Calculated properties

DFT (PBEsol) run on Sn_6 cluster on the clean distorted cubic TaN(100) surface, no chemical reaction with the support (remark: the same calculation in r2SCAN+rVV10 missed its lab check; a soft, vacancy-free slab, unlike the real crystal) finished: energy of the heaped or upright form less the flat-lying form = 0.14 eV
HSE06 + Boltzmann transport with a constant mean free path run on NaCu4Sb2 in R-3m, r2SCAN-relaxed structure (remark: not checked against measurements) finished: Δρ⊥/ρ0 (orbital, averaged over three axes, Bλ = 100 T·nm) = 1.4 %, Δρ⊥/ρ0 (orbital, averaged over three axes, Bλ = 1000 T·nm) = 46 %, longitudinal orbital MR (three-axis average, field × mean free path = 100 T nm) = 1.3 %, longitudinal orbital MR (three-axis average, field × mean free path = 1000 T nm) = 26 %